DFT results

Within r²SCAN+rVV10, a full inhibitor layer of pyrrole (bound by pyrrole → C4H4N* + ½ H2) on clean W(110) surface (surface cell area 1.48 nm², 4.7 molecules nm⁻²) (remark: the full layer is unfavourable at 200 °C and 100 Pa) is found to have a mean C–W bond distance between adsorbate and surface of 2.38 angstrom, a mean N–W bond distance between adsorbate and surface of 2.09 angstrom, an average Bader charge on each molecule's largest adsorbed fragment of -0.98 e and a change in cell dipole moment relative to the uninhibited surface, positive with the positive end outward of 1.20 e Å.